First-principles data

With DFT-r2SCAN, we obtain for Y3MoN5 (C2/m) a net spin moment of 0.00 Bohr magnetons per atom.
With r2SCAN+rVV10, we obtain for triclinic HgZnAs4 (P1, triclinic) an enthalpy of formation of -0.06 eV/atom.
With DFT-r2SCAN, we obtain for orthorhombic CaBi2TeSe3 (Pnma, orthorhombic) a ρ_calc of 6.44 g/cc, an energy above the convex hull of competing phases of 96 meV atom⁻¹ and an E_coh of 3.20 eV/atom.
With PBEsol+DMFT at 600 K with a fixed double counting, paramagnetic, we obtain for L21 Fe2TiSb (double counting: fixed, bands: pbesol, kelvin: 600) a band gap of the paramagnetic state from DMFT of 0.0 eV, a ratio of the DMFT effective mass to the band mass of 2.57, a Sommerfeld constant per formula unit calculated within DMFT of 54.4 mJ/(mol K²), a largest screened local moment along one axis from paramagnetic DMFT of 0.79 Bohr magnetons and a highest DMFT-calculated instantaneous local moment along the quantization axis of 1.80 Bohr magnetons.